With rev-vdW-DF2//r2SCAN+rVV10, we obtain for SiH4 on clean tetragonal SrTiO3(001) with an outermost TiO2 layer (coverage 0.83 per nm², intact) (remark: not checked against measurements; the real surface's reconstruction is left out) an adsorption energy (negative if bound) of -1.08 eV.
Calculations on GeH4/NiSi(010), clean surface, Pnma setting (b shortest) (coverage 0.89 per nm², intact) with vdW-DF2 (remark: not checked against measurements; partly dissociated, with a bond stretched by over 18%; the thin slab distorts; the surface is metastable, as it has a lower form; at best metastable, as a reacted form is lower in r2SCAN+rVV10) yield an adsorption energy (negative if bound) of 0.07 eV.
Calculations on MoO2Cl2(ads) on CH3-precovered Mo(321) with a CH3 areal density of 7.2 × 10^14 cm⁻² (1.11 nm² cell) with RPBE//rev-vdW-DF2 (remark: the same calculation in rev-vdW-DF2 missed its lab check on clean surfaces; the layer rearranges into a higher form than its reference, and a lower one may exist; the search may have missed a lower arrangement of the layer) yield an adsorption energy (negative if bound) of -0.94 eV.
Calculations on AlCl3 on β-Si3N4(0001) with 6.0 H atoms bonded to surface Si and 6.0 NH groups per nm² (coverage 0.67 per nm², intact) with RPBE-D3//r2SCAN+rVV10 (remark: not checked against measurements; counts from the monomer, though the vapour can be largely dimers) yield an adsorption energy (negative if bound) of -1.51 eV.
Calculations on SiH(NMe2)3 adsorbed on amorphous HfO2 with 6.7 OH per nm² (coverage 0.84 per nm², intact) with RPBE-D3//r2SCAN+rVV10 (remark: not checked against measurements; one small patch, and a learned potential made the glass) yield an adsorption energy (negative if bound) of -1.24 eV.
With HSE06-D3//r2SCAN+rVV10, we obtain for ZrCl4 adsorbed on bare In0.5Ga0.5As(110) (coverage 0.69 per nm², intact) (remark: the same calculation in r2SCAN+rVV10 missed its lab check; the alloy is an ordered stand-in) an adsorption energy (negative if bound) of -1.62 eV.
With rev-vdW-DF2, we obtain for GaBr3 adsorbed on bare Cu(111) (coverage 1.14 per nm², intact) (remark: the same calculation in r2SCAN+rVV10 missed its lab check; counts from the monomer, though the vapour can be largely dimers; at best metastable, as a reacted form is lower in r2SCAN+rVV10) an adsorption energy (negative if bound) of -1.93 eV.
Calculations on SiMe2Cl2 adsorbed on α-cristobalite SiO2(101) with 2.4 OSiMe3 and 2.4 OH per nm² (coverage 0.61 per nm², intact) with rev-vdW-DF2//r2SCAN+rVV10 (remark: not checked against measurements; one of several forms of this termination) yield an adsorption energy (negative if bound) of -0.38 eV.
With HSE06-D3//r2SCAN+rVV10, we obtain for SiMe3(OH) adsorbed on bare anatase TiO2(101) (coverage 0.86 per nm², intact) (remark: not checked against measurements) an adsorption energy (negative if bound) of -1.42 eV.
With r2SCAN+rVV10, we obtain for octafluorocyclobutane adsorbed on 4H-SiC(0001), with one OH on each top Si atom (coverage 1.02 per nm², intact) (remark: not checked against measurements; an idealized termination) an adsorption energy (negative if bound) of -0.39 eV.
With HSE06-D3//r2SCAN+rVV10, we obtain for BMe3 adsorbed on Si(100)-(2×1), with one OH and one H on each dimer, and every OH on the same side of the row (coverage 0.85 per nm², intact) (remark: not checked against measurements) an adsorption energy (negative if bound) of -0.53 eV.
With r2SCAN+rVV10//rev-vdW-DF2, we obtain for IrO3_ads on iridium (111) (remark: the same calculation in rev-vdW-DF2 missed its lab check) an adsorption energy (negative if bound) of -3.60 eV and a formation energy (against Ir(s), H2O(g) and H2(g)) of 3.62 eV.
With r2SCAN+rVV10, we obtain for MeCN adsorbed on hydroxylated α-Al2O3(0001), with 15.3 bridging OH per nm² (coverage 0.73 per nm², intact) (remark: not checked against measurements) an adsorption energy (negative if bound) of -0.52 eV.
Calculations on clean p(2×2) Ge(100) with tilted (buckled) surface dimers and adsorbed H2S (coverage 0.78 per nm², intact) with RPA@PBEsol//r2SCAN+rVV10 (remark: this method missed its lab check) yield an adsorption energy (negative if bound) of -0.58 eV.
With RPA@PBEsol//r2SCAN+rVV10, we obtain for BCl3-adsorbed hydroxylated m-ZrO2 (-111) surface, 4.5 bridging OH groups/nm² (coverage 0.75 per nm², intact) (remark: not checked against measurements; a bond of the surface opens) an adsorption energy (negative if bound) of -2.38 eV.
With r2SCAN+rVV10//rev-vdW-DF2, we obtain for SiH3I adsorbed on Si-terminated NiSi2(111) (remark: the same calculation in rev-vdW-DF2 missed its lab check) an adsorption energy (negative if bound) of -0.39 eV and a formation energy (against SiH4(g), HI(g) and H2(g)) of -1.08 eV.
With vdW-DF2, we obtain for MeCHO adsorbed on TiN(111), with a full layer of NH in the places of the next N (coverage 1.08 per nm², intact) (remark: not checked against measurements; an idealized termination) an adsorption energy (negative if bound) of -0.30 eV.
With vdW-DF2, we obtain for RuCp2 on bare Ti(0001) (coverage 0.84 per nm², intact) (remark: the same calculation in r2SCAN+rVV10 missed its lab check; partly dissociated, with a bond stretched by over 18%; at best metastable, as a reacted form is lower in r2SCAN+rVV10) an adsorption energy (negative if bound) of -2.39 eV.
With optB88-vdW//rev-vdW-DF2, we obtain for RuO2 adsorbate on RuAl(100), Al-terminated (remark: the same calculation in rev-vdW-DF2 missed its lab check) an adsorption energy (negative if bound) of -6.43 eV and a formation energy (against Ru(s), H2O(g) and H2(g)) of -0.67 eV.
With vdW-DF2, we obtain for SiH2 adsorbate on the clean (110) surface of tungsten (coverage 0.88 per nm², intact) (remark: the same calculation in r2SCAN+rVV10 missed its lab check; at best metastable, as a reacted form is lower in r2SCAN+rVV10) an adsorption energy (negative if bound) of -3.44 eV.
Calculations on CO adsorbed on fluorinated wurtzite ZnO(10-10), with 11.9 F per nm² (coverage 0.75 per nm², intact) with RPBE-D3//r2SCAN+rVV10 (remark: not checked against measurements; the surface is metastable, as it has a lower form; a bond of the surface opens) yield an adsorption energy (negative if bound) of 0.08 eV.
With RPBE-D3//r2SCAN+rVV10, we obtain for SiMe3(NMe2) adsorbed on bare Si0.5Ge0.5(100), with buckled dimers (p(2×2)) (coverage 0.82 per nm², intact) (remark: the same calculation in r2SCAN+rVV10 missed its lab check; one random arrangement of the alloy) an adsorption energy (negative if bound) of -1.17 eV.
With rev-vdW-DF2//r2SCAN+rVV10, we obtain for H2S on the P-dimer-terminated InP(100)-(2×2) surface with one H on each dimer (coverage 0.72 per nm², intact) (remark: not checked against measurements) an adsorption energy (negative if bound) of -0.34 eV.
With optB88-vdW//rev-vdW-DF2, we obtain for CpH adsorbed on Al-terminated Al3Ta(110) (remark: the same calculation in rev-vdW-DF2 missed its lab check) an adsorption energy (negative if bound) of -0.96 eV and a formation energy (against CH4(g) and H2(g)) of 5.01 eV.
Calculations on CH3CHCH2 adsorbed on Al-terminated Al3Ti(110) with r2SCAN+rVV10//rev-vdW-DF2 (remark: the same calculation in rev-vdW-DF2 missed its lab check) yield an adsorption energy (negative if bound) of -0.43 eV and a formation energy (against CH4(g) and H2(g)) of 2.74 eV.
Calculations on H2O adsorbate on the clean (111) surface of palladium (coverage 0.95 per nm², intact) with r2SCAN+rVV10 (remark: this method missed its lab check) yield an adsorption energy (negative if bound) of -0.52 eV.
Calculations on adsorbed AlH3(N(CH3)3) on Rh(111) with optB88-vdW//rev-vdW-DF2 (remark: the same calculation in rev-vdW-DF2 missed its lab check) yield an adsorption energy (negative if bound) of -3.84 eV and a formation energy (against Al(s), CH4(g), NH3(g) and H2(g)) of -1.45 eV.
Calculations on adsorbed TiCl4 on clean NiAl(110) (coverage 1.08 per nm², intact) with vdW-DF2 (remark: the same calculation in r2SCAN+rVV10 missed its lab check) yield an adsorption energy (negative if bound) of -0.71 eV.
Calculations on a substrate-free MoS2 monolayer with sulfur vacancies on 1/16 of its top-face S sites and adsorbed SiH3(NiPr2) (coverage 0.72 per nm², intact) with r2SCAN+rVV10 (remark: not checked against measurements) yield an adsorption energy (negative if bound) of -0.54 eV.
Calculations on octafluorocyclobutane adsorbed on bare θ-TaN(0001), ending in Ta (coverage 1.12 per nm², intact) with vdW-DF2 (remark: the same calculation in r2SCAN+rVV10 missed its lab check; the surface is metastable, as it has a lower form; at best metastable, as a reacted form is lower in r2SCAN+rVV10) yield an adsorption energy (negative if bound) of -0.29 eV.
Calculations on surface-bound SiI4 on silicon-terminated C54-TiSi2(111) with r2SCAN+rVV10//rev-vdW-DF2 (remark: the same calculation in rev-vdW-DF2 missed its lab check) yield an adsorption energy (negative if bound) of -0.73 eV and a formation energy (against HI(g), SiH4(g) and H2(g)) of -3.49 eV.
With r2SCAN+rVV10//rev-vdW-DF2, we obtain for Ru(chd)(CO)3 adsorbed on Ru/Si-terminated CsCl-type RuSi(110) precovered with 12.9 Si per nm² (1.7 nm² cell, chd: 1,3-cyclohexadiene) (remark: the same calculation in rev-vdW-DF2 missed its lab check on clean surfaces) an adsorption energy (negative if bound) of -0.77 eV and a change in adsorption energy from the clean surface (positive if weaker) of -0.02 eV.